First-principles data

[r2SCAN+rVV10] SiCl4 adsorbed on the hydroxylated bixbyite Y2O3 (111) surface (3.1 bridging OH nm⁻²), molecular adsorption, coverage 0.52 nm⁻² (remark: not checked against measurements; at best metastable, as a reacted form is lower in r2SCAN+rVV10): adsorbate binding energy E_b (more negative = stronger binding) = -2.07 eV
[rev-vdW-DF2//r2SCAN+rVV10] NH3 adsorbed on bare GaAs(110), coverage 0.74 per nm², intact (remark: the same calculation in r2SCAN+rVV10 missed its lab check): adsorbate binding energy E_b (more negative = stronger binding) = -1.15 eV
[ωB97M-V//r2SCAN+rVV10] CF2 adsorbed on silicon (100)-(2×1) terminated with one F per dimer atom, molecular adsorption, coverage 0.85 nm⁻² (remark: not checked against measurements; at best metastable, as a reacted form is lower in r2SCAN+rVV10): adsorbate binding energy E_b (more negative = stronger binding) = -0.35 eV
[RPA+rSE@PBEsol//r2SCAN+rVV10] pyridine adsorbed on α-quartz SiO2(0001) with 9.7 geminal silanols per nm², molecular adsorption, coverage 0.70 nm⁻² (remark: the same calculation in CCSD(T)-corrected RPA+rSE missed its lab check): adsorbate binding energy E_b (more negative = stronger binding) = -0.60 eV
[vdW-DF2] iPrOH adsorbed on TiN(111), with a full layer of NH in the places of the next N, molecular adsorption, coverage 1.08 nm⁻² (remark: not checked against measurements; an idealized termination): adsorbate binding energy E_b (more negative = stronger binding) = -0.40 eV
[rev-vdW-DF2] AlCl3 adsorbed on Ir(111)-(2×2)-O with 0.25 ML O in fcc hollows, molecular adsorption, coverage 0.98 nm⁻² (remark: not checked against measurements; counts from the monomer, though the vapour can be largely dimers): adsorbate binding energy E_b (more negative = stronger binding) = -2.00 eV
[r2SCAN+rVV10//rev-vdW-DF2] SiBr3CH3* on Si-terminated Mo3Si(110) (remark: the same calculation in rev-vdW-DF2 missed its lab check; an adsorbed state has a lower form, perhaps behind a barrier): adsorption energy ΔE_ads (exothermic negative) = -0.69 eV, formation energy referenced to gas-phase CH4, SiH4, HBr and H2 = -3.04 eV
[RPA@PBEsol//r2SCAN+rVV10] H2S adsorbed on fluorinated bixbyite In2O3(111), with 3.4 bridging F per nm², coverage 0.56 per nm², intact (remark: not checked against measurements; at best metastable, as a reacted form is lower in r2SCAN+rVV10): adsorbate binding energy E_b (more negative = stronger binding) = -0.66 eV
[r2SCAN+rVV10//rev-vdW-DF2] next CO adsorbed on the (211) face of rhodium with an existing adlayer of 5.6 CO/nm², slab cell with a surface area of 1.07 nm² (remark: the same calculation in rev-vdW-DF2 missed its lab check on clean surfaces; the slab's lower magnetic state isn't used): adsorption energy ΔE_ads (exothermic negative) = -2.10 eV, adsorption energy penalty vs. the clean surface (positive = weaker binding) = 0.27 eV
[rev-vdW-DF2//r2SCAN+rVV10] H2S adsorbed on the fluorinated α-Al2O3(0001) surface with a bridging F density of 15.3 nm⁻², molecular adsorption, coverage 0.73 nm⁻² (remark: not checked against measurements): adsorbate binding energy E_b (more negative = stronger binding) = -0.14 eV
[rev-vdW-DF2//r2SCAN+rVV10] H2 adsorbed on amorphous InGaZnO4 with 6.9 OH per nm², coverage 0.86 per nm², intact (remark: not checked against measurements; one small patch, and a learned potential made the glass; the surface is metastable, as it has a lower form): adsorbate binding energy E_b (more negative = stronger binding) = -0.11 eV
[RPBE-D3//r2SCAN+rVV10] MeNH2 adsorbed on hydroxylated monoclinic ZrO2(-111), with 4.5 bridging OH per nm², coverage 0.75 per nm², intact (remark: not checked against measurements; a bond of the surface opens): adsorbate binding energy E_b (more negative = stronger binding) = -1.29 eV